Computed values

compound, system, theory, remark, standard-state Gibbs free energy change (25 °C) [kJ mol⁻¹]
"aqueous conversion of [Hf(C6H4O2)(H2O)6]²⁺ (dodecahedral, singlet, ligand bound by 2 phenolic O) to [Hf(C6H5O2)(OH)(H2O)5]²⁺ (dodecahedral, singlet, ligand bound by 1 phenolic O and 1 phenolic OH, protonated at coordinated phenolic O)", "balanced by liquid water; ligand, in any protonation state: catecholate", ωB97M-V/SMD//B3LYP-D4 with 12 explicit outer waters and a learned potential's vibrations, not checked against measurements; unsure by about 10 kJ/mol, 10.0